DFT results

Compound & Space group & Case & Functional & Remark & Result & measured \\
\hline
Ti$_{4}$CuMg$_{3}$N$_{8}$ & P1 & - & PBEsol+DMFT & - & max. long-lived d moment (PM state) 0.029 Bohr magnetons; largest instantaneous d-shell magnetic moment 0.447 Bohr magnetons; quasiparticle mass renormalization 1.006 & - \\
SnTlSbBr$_{6}$ & P312 & - & SCAN+rVV10 & - & formation energy per atom -0.90 eV per atom & - \\
HfSeHBr & R3m & - & rev-vdW-DF2 & - & Hill-averaged shear modulus G$_{H}$ 26.23 GPa; VRH Young's modulus 65.33 GPa; elastic constant C$_{11}$ 156.5 GPa; elastic constant C$_{12}$ 40.85 GPa; elastic constant C$_{13}$ 8.77 GPa & - \\
ordered CdSe$_{0.8}$Te$_{0.2}$ & Immm & - & r²SCAN & - & ρ 6.920 g/cc; mean nearest-neighbour (NN) spacing 2.828 Å; a 4.065 Å; unit cell dimension b 5.793 Å; c-axis lattice parameter 20.49 Å; mean bond length between the Cd site and its 6 nearest neighbours 2.891 Å & - \\
UCs$_{2}$I$_{6}$ & Fm$\bar{3}$m & - & PBEsol & - & cell volume per atom 45.0 A^3/atom & - \\
Al$_{3}$InPAs$_{3}$ & Pmm2 & uniaxial strain ε = -1.6% along [001] & PBEsol & - & elastic strain energy 1.185 meV per atom; uniaxial stress (tension positive) -0.984 GPa & - \\
ZnInSiN3 & Cc & - & r²SCAN & - & harmonic average of the effective mass of holes over crystal directions 0.813 mₑ & - \\
TlAg$_{2}$RbSe$_{2}$ & C2/m & - & B3PW91 & doubtful: it includes the strain energy of another functional's geometry & energy relative to the P$\bar{3}$m1 ordering with 25% unlike pairs 13.19 meV per atom & - \\
Al$_{2}$Mn$_{3}$PdZr$_{2}$ & P3m1 & ferromagnetically ordered & LDA & - & net magnetization 1.03 μ_B/atom & - \\
Pd$_{5}$GeP & P4/mmm & lattice fixed to that of Pd$_{5}$SnP & r²SCAN & - & elastic constant C$_{33}$ 188.4 GPa; elastic constant C$_{44}$ 32.94 GPa; Poisson's ratio from the Hill-averaged bulk and shear moduli 0.374; aggregate compressional wave velocity V$_{P}$ 4.380 km s⁻¹; polycrystalline transverse sound velocity 1.962 km s⁻¹; Debye temperature derived from elastic moduli 263.4 K & - \\
Pt$_{2}$Ni$_{2}$CoRh & P1 & lattice fixed to that of RhCoNi$_{2}$Ag$_{2}$ & HISS & - & electronic density of states near the Fermi level (within about 0.2 eV) 0.326 states/eV per atom; spin polarisation near the Fermi level -31.85 %; largest atomic spin magnetic moment 2.430 Bohr magnetons & - \\
lithium phosphate (Li$_{3}$PO$_{4}$) & I$\bar{4}$2m & - & DD-r2SCANH & - & theoretical direct band gap 10.95 eV & Li3PO4 (γ, Pnma): band gap 8.0 eV (single crystal) \\
Ta$_{7}$SrO$_{9}$ & P4/mmm & - & MACE-MPA-0 (machine-learned potential) & - & Hill-averaged shear modulus G$_{H}$ 85.62 GPa; VRH Young's modulus 224.4 GPa; elastic constant C$_{11}$ 364.0 GPa; elastic constant C$_{12}$ 138.1 GPa; elastic constant C$_{13}$ 139.4 GPa; elastic constant C$_{33}$ 246.5 GPa & - \\
Co4NiCu3 & R-3m & - & LDA & - & net magnetization 0.81 μ_B/atom & - \\
Zn$_{4}$Ru$_{2}$Y$_{3}$ & C2/m & - & HSE06 & - & cell volume per atom 19.6 A^3/atom & - \\
CoMgGe & P4/nmm & - & r²SCAN & - & compression modulus 104 GPa & - \\
V$_{7}$PdGe$_{4}$ & P$\bar{3}$m1 & lattice fixed to that of PdNi$_{7}$Ge$_{4}$ & PBEsol & - & mean nearest-neighbour (NN) spacing 2.413 Å; mean first-shell distance ⟨R⟩ for the V site 2.592 Å & - \\
C$_{6}$H$_{6}$N$_{2}$O$_{2}$Se & P$\bar{1}$ & - & rev-vdW-DF2 & - & theoretical VBM–CBM gap 2.43 eV & - \\
CoCeAs$_{2}$ & P4/nmm & - & PBEsol & - & cell volume per atom 18.1 A^3/atom & - \\
Mo$_{4}$Nb$_{2}$W & R3m & - & PET-OMAD-S (machine-learned potential) & - & elastic constant C$_{44}$ 19.04 GPa; Poisson's ratio from the Hill-averaged bulk and shear moduli 0.439; aggregate compressional wave velocity V$_{P}$ 4.864 km s⁻¹; polycrystalline transverse sound velocity 1.607 km s⁻¹; Debye temperature derived from elastic moduli 214.2 K & - \\
AlIn$_{4}$P$_{3}$As$_{2}$ & Imm2 & - & PBEsol & - & cell volume per atom 25.3 A^3/atom & - \\
CuKRb$_{2}$Cs$_{2}$As$_{2}$ & R$\bar{3}$m & - & HSE06 & - & average electron effective mass 0.20 mₑ & - \\
fluorite-type tin dioxide & Fm$\bar{3}$m & - & PBEsol & - & formation energy per atom -1.49 eV per atom & SnO2 (P42/mnm): formation enthalpy -577.6 kJ/mol (298 K) \\
Sr$_{2}$OTe & P4/nmm & at 2 GPa & HSE06 & - & theoretical VBM–CBM gap 2.75 eV & - \\